We ran DFT-r2SCAN on tetragonal Li₂NpPuF₈ [I4̄] and found that its dNN(Li–F) is 1.90 Å, its dNN(Pu–F) is 2.37 Å and its dNN(Np–F) is 2.38 Å. When tetragonal PaNS [P4/nmm] is calculated with DFT-r2SCAN, the dNN(Pa–N) is 2.28 Å and the dNN(Pa–S) is 2.98 Å. We ran DFT-r2SCAN on tetragonal Ti₅WIr₄ [P4/mmm] and found that its dNN(Ti–Ir) is 2.65 Å and its dNN(Ti–W) is 2.69 Å. We ran DFT-r2SCAN on La4Au [I4/m] and found that its dNN(La–Au) is 3.22 Å. When monoclinic AgCuPuO₅ [C2/c] is calculated with r²SCAN+U, the dNN(Pu–O) is 1.87 Å, the dNN(Cu–O) is 1.91 Å and the dNN(Ag–O) is 2.19 Å. We ran r²SCAN+U on triclinic FePa(PO₄)₂ [P1̄] and found that its dNN(P–O) is 1.53 Å, its dNN(Fe–O) is 2.09 Å and its dNN(Pa–O) is 2.40 Å. We ran r²SCAN+rVV10 on orthorhombic CsCuCl₂F [Fmmm] and found that its dNN(Cu–F) is 1.83 Å, its dNN(Cu–Cl) is 2.21 Å and its dNN(Cs–Cl) is 3.44 Å. We ran DFT-r2SCAN on Ti6AuBi [Pm-3] and found that its dNN(Ti–Ti) is 2.49 Å, its dNN(Ti–Au) is 2.88 Å and its dNN(Ti–Bi) is 2.93 Å. We ran r²SCAN+rVV10 on cubic Cs₃Eu₄Cl₁₂ [Im3̄] and found that its dNN(Eu–Cl) is 2.79 Å and its dNN(Cs–Cl) is 3.58 Å. We ran DFT-r2SCAN on orthorhombic VPd₃Au₂ [Cmmm] and found that its dNN(V–Pd) is 2.67 Å, its dNN(Pd–Au) is 2.72 Å and its dNN(Au–Au) is 2.81 Å. We ran DFT-r2SCAN on Y2ReB6 [Pbam] and found that its dNN(B–B) is 1.73 Å, its dNN(Re–B) is 2.36 Å and its dNN(Y–B) is 2.60 Å. When orthorhombic KCdSn [Imm2] is calculated with DFT-r2SCAN, the dNN(Cd–Sn) is 2.97 Å, the dNN(K–Cd) is 3.50 Å and the dNN(K–Sn) is 3.53 Å. We ran r²SCAN+U on double perovskite Sr₂NiIrO₆ [P2₁/c] and found that its dNN(Ir–O) is 1.93 Å, its dNN(Ni–O) is 2.04 Å and its dNN(Sr–O) is 2.53 Å. When La4CO2S [P2/m] is calculated with DFT-r2SCAN, the dNN(La–O) is 2.61 Å, the dNN(La–C) is 2.68 Å and the dNN(La–S) is 2.83 Å. When tetragonal Rb₂CuCl₂F₄ [I4/mmm] is calculated with DFT-r2SCAN, the dNN(Cu–F) is 1.86 Å, the dNN(Cl–Cl) is 2.08 Å and the dNN(Rb–F) is 3.05 Å. We ran DFT-r2SCAN on Rb4NaCd3F12 [Im-3m] and found that its dNN(Cd–F) is 2.13 Å, its dNN(Na–F) is 2.26 Å and its dNN(Rb–F) is 3.10 Å. We ran r²SCAN+rVV10 on cubic ordered FrBr₀.₇₅Cl₀.₂₅ [Pm3̄m] and found that its dNN(Fr–Br) is 3.65 Å and its dNN(Fr–Cl) is 3.65 Å. We ran r²SCAN+U on triclinic Co₃(SeO₃)₃·H₂O [P1̄] and found that its dNN(H–O) is 0.97 Å, its dNN(Se–O) is 1.67 Å and its dNN(Co–O) is 1.99 Å. When monoclinic RbBiMnSe₃ [P2₁/m] is calculated with r²SCAN+rVV10, the dNN(Mn–Se) is 2.51 Å, the dNN(Bi–Se) is 2.77 Å and the dNN(Rb–Se) is 3.45 Å. When V3NiRh4 [Pmma] is calculated with DFT-r2SCAN, the dNN(V–Rh) is 2.52 Å and the dNN(Ni–Rh) is 2.58 Å. When trigonal AcZnIO₆ [P312] is calculated with DFT-r2SCAN, the dNN(I–O) is 1.88 Å, the dNN(Zn–O) is 2.10 Å and the dNN(Ac–O) is 2.53 Å. We ran DFT-r2SCAN on cubic Rb₂NaCaF₆ [Fm3̄m] and found that its dNN(Ca–F) is 2.21 Å, its dNN(Na–F) is 2.22 Å and its dNN(Rb–F) is 3.13 Å. When Rb2Hg2PtBr8 [C2/m] is calculated with r²SCAN+rVV10, the dNN(Pt–Br) is 2.44 Å, the dNN(Hg–Br) is 2.48 Å and the dNN(Rb–Br) is 3.47 Å. We ran DFT-r2SCAN on monoclinic WRu₂ [C2/m] and found that its dNN(W–Ru) is 2.61 Å.